DFT results

DFT (r2SCAN) gives a (11-20)-oriented trigonal Ti-Ag-Cu compound Ti2AgCu3 surface (#156) (6.7 Å film) a surface energy of 1.41 J/m^2.

PET-MAD-S 1.6+D3(BJ) (machine-learned potential) gives the (010) surface of CdSnAsSb (Cc) (4.5 Å film) a surface energy of 0.55 J/m^2.

mBEEF predicts that a neutral Pd-on-Se antisite (Pd_Se) in rhombohedral palladium monoselenide (PdSe) (#160) (30-atom cell, Se-rich) (remark: doubtful: it includes the strain energy of another functional's geometry) has an E_f of 1.93 eV.

DFT (PBEsol) predicts that a (001)-oriented orthorhombic SiGe surface (#51) (16.6 Å film, hydrogen-capped) has an electron affinity of 3.84 eV.

hybrid DFT (HSE06) gives the (100) surface of TiNiGe2 (P4/nmm) (11.0 Å film) a WF of 4.40 eV.

hybrid DFT (HSE06) gives Ti substituting for Al in GaAlSb2 (I-42d) (1 in 10) (remark: doubtful: it includes the strain energy of another functional's geometry) a substitution energy E_sub of 0.87 eV.

DFT (r2SCAN) predicts that Na2LiLu3Rh3Sb3 (Imm2) has a mean Na–neighbor distance (8 nearest neighbors) of 2.901 Å.

HISS+SOC gives a (010)-oriented monoclinic Cu2HgGeS3Te surface (#8) (4.0 Å film) an ionization potential of 6.50 eV.